DFT results

compound  symmetry  case  theory  E_surf [J/m2]
CoPd₂  I4/mmm  (001) surface plane, 5.5 Å film  DFT-PBEsol  1.75